DFT results

Compound & System & Functional & Remark & Result \\
\hline
P2O5-SiO2 glass with an atomic ratio Si:P of 8:1 (model composition Si$_{32}$P$_4$O$_{74}$) & reaction P-O + NH3 → P-NH2 + H-O of one molecule with one P-O bond, molecule still unreacted next to one typical bond of 1.57 Å, first shell of 4 O around the attacked P and 1 P + 1 Si around the departing O, whose bond angle is 134° & r2SCAN+rVV10 & the glass is a bond-switching model & P–O distance (attacked atom to leaving atom) 1.57 angstrom; P–N distance (attacked atom to the molecule's N) 5.43 angstrom; separation between the incoming molecule's N and the transferred H 1.02 angstrom; d(O_leaving–H_transferred) 5.97 angstrom \\
BPSG (Si$_{28}$B$_6$P$_4$O$_{75}$ model, Si:B:P = 14:3:2) & reaction P-O + H2 → P-H + H-O of one molecule with one P-O bond, molecule still unreacted next to one typical bond of 1.56 Å, first shell of 4 O around the attacked P and 1 P + 1 Si around the departing O, whose bond angle is 143° & r2SCAN+rVV10 & the glass is a bond-switching model & P–O distance (attacked atom to leaving atom) 1.56 angstrom; r(P_attacked–H_mol) for the molecule's attacking atom 3.11 angstrom; interatomic distance between the reacting molecule's attacking H and the migrating H 0.74 angstrom; d(O_leaving–H_transferred) 2.63 angstrom \\